Simulation summary

Cs₂Mg₃W₄O₁₆ [I4̄2d, #122] | r2SCAN+U | theoretical density 4.64 g/cm3 | energy above the convex hull of competing phases 77 meV per atom
LiIn₂Al₃S₈ [Imm2, #44] | G₀W₀@r2SCAN (with r2SCAN's spin-orbit coupling added) | calculated direct QP gap (G₀W₀+SOC) 2.77 eV | calculated ΔEg (direct minus fundamental, SOC-corrected G0W0) 0.00 eV
Ba₂Te₇O₁₆ [C2, #5] | PBE0 | calculated band gap Eg 4.67 eV
ScZrGeTe [R3m, #160] | r2SCAN meta-GGA | net magnetic moment μ 0.00 μ_B/atom